Calculated properties

a regular Hf atom (as a self-trapping site) near the interface of HfO2/SiO2 on Si(110), 1.8 Å into the amorphous HfO2 from interface 3, the second interface of SiO2 with HfO2, at a site bonded to 5 O, Fermi level at the VBM of Si by HSE06 hybrid DFT (remark: one site in one model; not checked against measurements) => formation energy for charge 0 with the neutral as-built site as zero 0.00 eV